PBE0@PBE run on Hf4ZrSe10 in C2/m, sheet, 1 layer finished: computed energy gap = 2.07 eV
DFT (r2SCAN) run on SrAuSbSe3 in P21/m, Na substituting for Sr, 1 in 4 finished: ΔE_sub = 2.45 eV
DFT (r2SCAN) run on monoclinic Ag1 Ga1 S3 Zn1 in Cm, no. 8, (010) facet, 3.8 Å film finished: surface energy σ = 0.36 J/m²
MS0 run on MgScPtAu in F-43m, (110) surface, 6.9 Å film finished: WF = 3.99 eV
HISS run on orthorhombic Ag3 Au8 In2 in Cmmm, no. 65, Ge_In, 1 in 4 finished: electronic density of states near the Fermi level (within about 0.4 eV) = 0.254 states/eV per atom
DFT-PBEsol run on Rh2 Sr1 Zn1, thin film exposing the (11-20) face, about 11 Å thick (on the ordered crystal's own axes) finished: electronic density of states near the Fermi level (within about 0.2 eV) = 0.933 states/eV per atom
SevenNet-0 (machine-learned potential) run on orthorhombic Ir6 Mn1 Ti5 in Immm, no. 71, vanadium at the Ti position (next to 8 Ir), 1 in 10 finished: ΔE_sub = 0.94 eV
r²SCAN+rVV10 run on monoclinic Pb3 S2 Se1 in P21/m, no. 11 (remark: doubtful: it includes the strain energy of another functional's geometry) finished: formation energy per atom = -0.70 eV atom⁻¹
DFT-PBEsol run on monoclinic Ba1 Ca1 Cu1 O3 in C2/m, no. 12, (100) facet, 12.4 Å film finished: surface energy σ = 0.57 J/m²
DFT (LDA) run on trigonal Ag2 Ca1 Se2 in P-3m1, no. 164 finished: average electron effective mass = 0.06 m_e
DFT (r2SCAN) run on hexagonal Cl2 I1 K1 in P63/mmc, no. 194, Ba_K, 1 in 8 finished: ΔE_sub = -1.35 eV
hybrid DFT (HSE06) run on tetragonal ordered ScSe0.8S0.2 in I4/m, no. 87, (110) facet, 12.0 Å film finished: electronic density of states near the Fermi level (within about 0.2 eV) = 0.348 states/eV per atom
r²SCAN+rVV10 run on rhombohedral F6 Ni1 Rh1 in R-3, no. 148 finished: computed HOMO-LUMO gap = 0.397 eV
SCAN+rVV10 run on trigonal Au1 Mn6 Ni1 Ta4 in P-3m1, no. 164 finished: electronic density of states near the Fermi level (within about 0.4 eV) = 0.832 states/eV per atom
hybrid DFT (HSE06) run on tetragonal Au4 Ni1 Y5 in P4/mmm, no. 123, (101) facet, 13.8 Å film (remark: doubtful: it includes the strain energy of another functional's geometry) finished: surface energy σ = 1.16 J/m²
DFT (r2SCAN) run on Ru4NiAl5 in P4/mmm, (101) surface, 11.7 Å film finished: computed energy gap = 0.00 eV
hybrid DFT (HSE06) run on tetragonal Ca1 Cu4 Ni2 in I4/mmm, no. 139, (101) facet, 11.3 Å film finished: WF = 4.35 eV
hybrid DFT (HSE06) run on tetragonal Bi1 Sn5 Y8 in I-4, no. 82 finished: electronic density of states near the Fermi level (within about 0.4 eV) = 0.604 states/eV per atom
EV93 run on Nb7Rh6 in R-3m, (10-11) surface, 13.3 Å film finished: WF = 3.67 eV
DFT (LDA) run on hexagonal perovskite BaNiO3, Se_Ni, 1 in 6 (remark: doubtful: it includes the strain energy of another functional's geometry) finished: ΔE_sub = 1.01 eV
DFT-PBEsol run on tetragonal Ir1 Si3 Th1 in I4mm, no. 107, (100) facet, 8.5 Å film finished: WF = 4.12 eV
DFT-PBEsol run on monoclinic ordered Rb0.2Na0.8I in C2/m, no. 12, neutral V_I (next to 4 Na and 2 Rb), 30-atom cell, from the pure elements finished: ΔEf = 3.60 eV
BEEF-vdW run on rhombohedral C4 Nb2 Ti1 W1 in R3m, no. 160, (11-20) facet, 7.7 Å film finished: electronic density of states near the Fermi level (within about 0.2 eV) = 0.512 states/eV per atom
DFT-PBEsol run on rhombohedral F6 Ra1 W1 in R-3m, no. 166 (remark: doubtful: it relaxed to a cell whose proportions differ from the given one's by over 8%) finished: formation energy per atom = -2.85 eV atom⁻¹
hybrid DFT (HSE06) run on rhombohedral C8 Mo3 Si5 in R3m, no. 160 finished: formation energy per atom = 0.18 eV atom⁻¹
DFT-PBEsol run on rhombohedral Hf1 P2 Sc1 in R-3m, no. 166, (11-20) facet, 12.9 Å film finished: surface energy σ = 1.79 J/m²
HISS+SOC run on tetragonal Bi1 Ca2 O1 Sb1 Sr2 in I4mm, no. 107, (100) facet, 4.8 Å film finished: computed Eg (direct) = 0.772 eV
r²SCAN+rVV10 run on Ba3SrCu2As2O2 in Pm (remark: doubtful) finished: average electron effective mass = 0.39 m_e
DFT (r2SCAN) run on tetragonal Ga1 Ni2 Sc3 in P4/mmm, no. 123, Co_Ni, 1 in 8 finished: ΔE_sub = 0.50 eV
hybrid DFT (HSE06) run on tetragonal Ag1 Pd3 Ti2 in P4/mmm, no. 123 finished: electronic density of states near the Fermi level (within about 0.2 eV) = 0.709 states/eV per atom
r²SCAN+SOC run on beta-PdCu, Zr_Pd, 1 in 16 finished: electronic density of states near the Fermi level (within about 0.4 eV) = 0.401 states/eV per atom
DFT-PBEsol run on Pt2Ag, (11-20) film, about 12 Å thick ({110} on the underlying cubic axes), with Cu for the outermost Ag finished: electronic density of states near the Fermi level (within about 0.2 eV) = 1.184 states/eV per atom